Calculated properties

RPBE//r2SCAN+rVV10 predicts that the reaction Mo(NMe2)4 → C8H23MoN4* + H* (by C-H scission; Mo(NMe2)4 = tetrakis(dimethylamido)molybdenum) on bare Co(0001) (0.84 nm² cell) (remark: not checked against measurements) has a reaction energy to the adsorbed products relative to the separated reactants (annealed surface) of 0.49 eV.